CoMgCr4O8 in F-43m, cubic, N replacing O (next to 1 Co and 3 Cr), 12.5% N by MS2 (remark: not the ground state) → net spin moment of the cell 14 μB, largest spin moment on one atom 2.847 μB
Pb2HfTiO6 in I4mm, tetragonal, In replacing Pb, 1 in 8 by DFT (PBE) → net spin moment of the cell 1 μB, largest spin moment on one atom 0.179 μB
Ga2Al2As3Sb in C2, Si substituting for As (site 1 of 2), 1 in 12 by DFT (PBEsol) (remark: doubtful) → net spin moment of the cell 0.100 μB, largest spin moment on one atom 0.013 μB
Sn2GeSi in P-4m2, Co substituting for Si, 1 in 8 by DFT (PBEsol) → net spin moment of the cell 0.998 μB, largest spin moment on one atom 0.788 μB
Al4P3As in R3m, rhombohedral, Ge replacing P (site 2 of 3), 1 in 12 by DFT (PBEsol) (remark: doubtful: the moment doesn't fit the electron count, so bands are partly filled on this k-mesh) → net spin moment of the cell 0.555 μB, largest spin moment on one atom 0.065 μB
Sn4Ge2SeTe5 in P3m1, trigonal, In replacing Sn (site 1 of 4), 1 in 12 by DFT (PBEsol) (remark: doubtful) → net spin moment of the cell 0.000 μB, largest spin moment on one atom 0.000 μB
cubic perovskite SrTiO3, La replacing Sr, 1 in 8 by AM05 (remark: doubtful) → net spin moment of the cell 0.000 μB, largest spin moment on one atom 0.000 μB
GaAl2N3 in Cmc21, Hg substituting for Ga, 1 in 4 by LAK (remark: doubtful) → net spin moment of the cell 1 μB
HfZr3O8 in I-42m, tetragonal, neutral Zr monovacancy (site 2 of 2), 24-atom cell by DFT (PBE) → net spin moment of the cell 3.999 μB, largest spin moment on one atom 0.576 μB
Rb4Pd3Ni3S8 in C2, monoclinic, Cr replacing Ni (site 3 of 3), 1 in 6 by r²SCAN+rVV10 → net spin moment of the cell 4 μB, largest spin moment on one atom 3.219 μB
α-HgS, Sb replacing S, 1 in 12 by DFT (r2SCAN) → net spin moment of the cell 0.999 μB, largest spin moment on one atom 0.289 μB
Ba2ZrTiO6 in P4mm, tetragonal, neutral H interstitial defect, 30-atom cell by WC (remark: doubtful) → net spin moment of the cell 0.260 μB, largest spin moment on one atom 0.097 μB
beta-Si3N4 in P63/m, Sb substituting for Si, 1 in 12 by mBJ (remark: doubtful) → net spin moment of the cell 0.500 μB, largest spin moment on one atom 0.108 μB
MnTiO3-I, Sb replacing Ti, 1 in 8 by DFT (PBE) → net spin moment of the cell 1 μB, largest spin moment on one atom 4.616 μB
LiIO3 in P3, trigonal, neutral F interstitial defect, 30-atom cell by DFT (PBEsol) (remark: doubtful) → net spin moment of the cell 0.497 μB, largest spin moment on one atom 0.066 μB
GaAlNP in R3m, rhombohedral, Zn replacing Al, 1 in 7 by DFT (PBE) (remark: doubtful) → net spin moment of the cell 0.026 μB, largest spin moment on one atom 0.002 μB
LiC in Immm, orthorhombic, neutral Li monovacancy, 32-atom cell by DFT (r2SCAN) → net spin moment of the cell 1 μB, largest spin moment on one atom 0.091 μB
Mo2SSe3 in P3m1, trigonal, Nb replacing Mo (next to 6 Se), 25% Nb by PBE+D3(BJ) (remark: doubtful) → net spin moment of the cell 0.301 μB, largest spin moment on one atom 0.161 μB
Ga4Se3S in P3m1, trigonal, neutral Ga-on-Se antisite defect (site 1 of 3), 32-atom cell by PBE+D3(BJ) (remark: doubtful: the moment doesn't fit the electron count, so bands are partly filled on this k-mesh) → net spin moment of the cell 0.556 μB, largest spin moment on one atom 0.070 μB
LaYNb2O8 in C2, monoclinic, neutral Nb monovacancy (site 2 of 2), 24-atom cell by DFT (PBEsol) → net spin moment of the cell 1 μB, largest spin moment on one atom 0.268 μB
wolframite InTaO4, neutral Ta self-interstitial, 24-atom cell by DFT (PBE) (remark: doubtful: the moment doesn't fit the electron count, so bands are partly filled on this k-mesh) → net spin moment of the cell 0.637 μB, largest spin moment on one atom 0.212 μB
HfZrSi2O8 in P-4m2, N substituting for O (site 1 of 4), 12.5% N by DFT (r2SCAN) → net spin moment of the cell 0.999 μB
tetragonal perovskite PbTiO3, N replacing O (2-fold site), 1 in 18 by DFT (PBE) → net spin moment of the cell 1 μB
InAl2P3 in P3m1, trigonal, Pb replacing Al (site 2 of 2), 1 in 8 by LAK (remark: doubtful: the moment doesn't fit the electron count, so bands are partly filled on this k-mesh) → net spin moment of the cell 0.555 μB, largest spin moment on one atom 0.056 μB
In3Al2As3Sb2 in Cm, monoclinic, neutral Al monovacancy (next to 3 As and 1 Sb), 30-atom cell by DFT (PBE) (remark: doubtful: the moment doesn't fit the electron count, so bands are partly filled on this k-mesh) → net spin moment of the cell 1.26 μB, largest spin moment on one atom 0.157 μB
Sc2AsPO8 in I-4m2, tetragonal, neutral Sc monovacancy (site 1 of 2), 36-atom cell by BLYP → net spin moment of the cell 2.998 μB, largest spin moment on one atom 0.394 μB
ZnS in P3m1, Cl substituting for S (site 8 of 8), 12.5% Cl by DFT (PBE) (remark: doubtful) → net spin moment of the cell 0.225 μB, largest spin moment on one atom 0.072 μB
Bi2Te3, Si replacing Bi in a sheet, 7.14% Si by DFT (PBE) → net spin moment of the cell 0.984 μB, largest spin moment on one atom 0.157 μB
InScN2 in Cm, monoclinic, neutral Sc monovacancy (site 2 of 3), 36-atom cell by DFT (r2SCAN) → net spin moment of the cell 3 μB, largest spin moment on one atom 0.617 μB
W4S7Se in P3m1, trigonal, Cl replacing S (site 2 of 7), 3.57% Cl by PBE+D3(BJ) (remark: doubtful) → net spin moment of the cell 0.239 μB, largest spin moment on one atom 0.029 μB
Li2CoTiO4 in C2/m, monoclinic, Ni replacing Li, 12.5% Ni by DFT (PBE) → net spin moment of the cell 13 μB, largest spin moment on one atom 2.383 μB
Mg2Zn3S4Se in R3m, rhombohedral, neutral Zn monovacancy (site 3 of 3), 40-atom cell by DFT (PBEsol) (remark: doubtful: the moment doesn't fit the electron count, so bands are partly filled on this k-mesh) → net spin moment of the cell 1.558 μB, largest spin moment on one atom 0.194 μB